First-principles data

zinc-blende GaP (F-43m), Co on Ga's site, in its lowest form at each charge | r2SCAN meta-GGA (remark: not checked against measurements) | one third of the trace of the isotropic elastic dipole tensor, Tr(P)/3, in the -1 charge state with the Fermi energy at the valence-band edge (positive if the defect expands the lattice) -2.9 eV
rock-salt ZrN (Fm-3m), interstitial H, in the lowest form on its migration path | r2SCAN meta-GGA (remark: not checked against measurements) | triply degenerate eigenvalue of the elastic dipole tensor (> 0 for dilatation of the crystal) 4.8 eV
platinum, B_i defect, minimum-energy geometry along the jump path | RPBE (remark: the same calculation in PBEsol missed its lab check) | triply degenerate eigenvalue of the elastic dipole tensor (> 0 for dilatation of the crystal) 13.8 eV
molybdenum, Ir_Mo defect | DFT (PBEsol) (remark: this method missed its lab check) | triply degenerate eigenvalue of the elastic dipole tensor (> 0 for dilatation of the crystal) -2.3 eV
diamond-cubic Ge (Fd-3m), C on Ge's site, in its lowest form at each charge | r2SCAN meta-GGA | isotropic elastic dipole in charge state 0 (positive for lattice expansion) -12.1 eV
copper, S_Cu defect | RPBE (remark: the same calculation in PBEsol missed its lab check) | triply degenerate eigenvalue of the elastic dipole tensor (> 0 for dilatation of the crystal) 3.1 eV
cubic diamond (carbon), Mg_i defect, minimum-energy geometry along the jump path | r2SCAN meta-GGA (remark: this method missed its lab check) | one third of the trace of the isotropic elastic dipole tensor, Tr(P)/3, in the +2 charge state with the Fermi energy at the valence-band edge (positive if the defect expands the lattice) 41.1 eV
zinc-blende SiGe (F-43m), interstitial Cr, an ordered alloy, in the lowest form on its migration path | DFT (PBEsol) (remark: a rival form or path lies close; not checked against measurements) | one third of the trace of the isotropic elastic dipole tensor, Tr(P)/3, in the +1 charge state with the Fermi energy at the valence-band edge (positive if the defect expands the lattice) 4.4 eV
B2 ruthenium aluminide (Pm-3m, no. 221), Ti_Al defect | DFT (PBEsol) (remark: not checked against measurements) | triply degenerate eigenvalue of the elastic dipole tensor (> 0 for dilatation of the crystal) 2.6 eV
CaF2 (Fm-3m), vacancy of F, in its lowest form at each charge | r2SCAN meta-GGA (remark: not checked against measurements) | one third of the trace of the isotropic elastic dipole tensor, Tr(P)/3, in the +1 charge state with the Fermi energy at the valence-band edge (positive if the defect expands the lattice) 0.3 eV
gold, Ru_Au defect | DFT (PBEsol) (remark: this method missed its lab check) | triply degenerate eigenvalue of the elastic dipole tensor (> 0 for dilatation of the crystal) -3.8 eV
ruthenium, Ni_Ru defect | RPBE (remark: the same calculation in PBEsol missed its lab check) | triply degenerate eigenvalue of the elastic dipole tensor (> 0 for dilatation of the crystal) -4.1 eV
tungsten, Al_W defect | RPBE (remark: the same calculation in PBEsol missed its lab check) | triply degenerate eigenvalue of the elastic dipole tensor (> 0 for dilatation of the crystal) -2.4 eV
boron nitride (F-43m, no. 216), Fe_B defect, lowest-energy structure taken separately for each charge | r2SCAN meta-GGA (remark: not checked against measurements) | one third of the trace of the isotropic elastic dipole tensor, Tr(P)/3, in the -1 charge state with the Fermi energy at the valence-band edge (positive if the defect expands the lattice) 25.9 eV
gallium arsenide, N_As defect, lowest-energy structure taken separately for each charge | r2SCAN meta-GGA | isotropic elastic dipole in charge state 0 (positive for lattice expansion) -13.2 eV
fluorite-type CoSi2 (Fm-3m), Pd on Co's site | DFT (PBEsol) (remark: not checked against measurements) | triply degenerate eigenvalue of the elastic dipole tensor (> 0 for dilatation of the crystal) 9.9 eV